Simulation summary

* monoclinic Sr$_3$Sn$_2$As$_4$ [#14]: r2SCAN+rVV10 mean Bader charge on strontium atoms 1.45 e, mean Bader charge on tin atoms 0.54 e, mean Bader charge on arsenic atoms -1.36 e
* Na5UTe5 [C2/m, monoclinic]: r2SCAN+rVV10 shifted to the HSE06 gap long-wavelength limit of the optical refractive index n$_∞$ 2.68, electronic part of the relative permittivity (ε$_{el}$) 7.18, 589 nm refractive index 2.51, Δn(λ → ∞) 0.120, birefringence Δn at 589 nm 0.424, optical absorption edge at 1 μm⁻¹ (direct transitions only) 1.14 eV
* hexagonal Sc$_3$Au$_2$Ga$_3$ [#189]: r2SCAN ΔH$_f$ -0.69 eV atom⁻¹
* monoclinic Sr$_2$Ca$_2$Ni$_3$C$_5$ [#12]: r2SCAN strontium 4d density of states at the Fermi energy per eV per strontium atom 0.21, calcium 3d density of states at the Fermi energy per eV per calcium atom 0.18, nickel 3d density of states at the Fermi energy per eV per nickel atom 0.25, carbon 2p density of states at the Fermi energy per eV per carbon atom 0.12